Calculated properties

Task: estimate the DFT-HSE06 result for Ca4Tl4S4Br3Cl [R3m] (remark: doubtful: it includes the strain energy of another functional's geometry).
Answer: mixing energy relative to CaTlSCl and CaTlSBr in the R3m structure 0.074 meV per atom